A pair made of a N substitutional on O and a Ca substitutional on Hf (NO–CaHf) in m-hafnium(IV) oxide (most stable geometry for each charge state) was studied in DD-r2SCAN (remark: the supercell may bias an open shell's anisotropy; not checked against measurements), where its rate of change of formation energy with (001) in-plane biaxial tensile strain at charge 0 equals -170 meV/% and its formation energy change per unit tensile strain under [100] uniaxial stress, defect charge 0 equals -61 meV/%. Within r2SCAN ΔSCF on r2SCAN+rVV10 geometries, a Ga atom (bonded to 3 Br, and to O of the surface) of intact adsorbed GaBr3 on hydroxylated α-Al2O3(0001) surface with 15.3 bridging OH groups per nm² (surface coverage 0.73 nm⁻²) (remark: not checked against measurements) is found to have a Ga 2p3/2 CLS relative to Ga coordinated to 3 Br in an isolated GaBr3 molecule of -2.66 eV, an initial-state contribution to the Ga 2p3/2 core-level shift relative to Ga bonded to 3 Br in gas-phase GaBr3 of -1.86 eV and a Ga 2p3/2 final-state shift (screening part only) vs. Ga bonded to 3 Br in GaBr3(g) of -0.80 eV.